DFT results

GGA-PBEsol predicts that the (001) surface of La2Au4Ag3 (space group Fmmm) (21.7 Å film) has a surface energy γ of 1.0 J m⁻².
r²SCAN predicts that a (110)-oriented surface of palladium tin phosphide (Pd<sub>7</sub>SnP<sub>2</sub>) (space group Fmmm) (7.9 Å thick) has a surface energy γ of 1.2 J m⁻².
GGA-PBEsol predicts that a (10-10)-oriented surface of magnesium platinum gallium germanide (Mg<sub>3</sub>PtGa<sub>3</sub>Ge<sub>2</sub>) (space group P-62m) (11.7 Å thick) has a surface energy γ of 0.8 J m⁻².
PBEsol+D3 predicts that the (010) BiTeS surface (space group C2/m) (6.4 Å thick) (remark: doubtful: it includes the strain energy of another functional's geometry) has a surface energy γ of 0.7 J m⁻².
HSE predicts that the (110) surface of TiV2Ru (space group F-43m) (8.5 Å film) (remark: doubtful: it includes the strain energy of another functional's geometry) has a surface energy γ of 2.6 J m⁻².
r²SCAN gives the (100) Ag<sub>2</sub>AlBO<sub>4</sub> surface (space group I-4) (7.2 Å thick) a surface energy γ of 1.6 J m⁻².
r2SCAN+SOC predicts that the (10-10) TiPo surface (space group P6<sub>3</sub>/mmc) (12.9 Å thick) (remark: doubtful: it includes the strain energy of another functional's geometry) has a surface energy γ of -0.1 J m⁻².
HSE gives a (110)-oriented surface of Ag<sub>5</sub>Cu intermetallic (space group P4/mmm) (8.1 Å thick) (remark: doubtful: it includes the strain energy of another functional's geometry) a surface energy γ of 0.9 J m⁻².